| Compound | Space group | System | Functional | Result |
|---|---|---|---|---|
| Mo3S3SeTe2 | Cm | - | r2SCAN+rVV10 | heat of formation -0.72 eV/atom |
| BiLiSr (100) | Pnma | d_slab = 16.2 Å | MVS | IP 4.06 eV |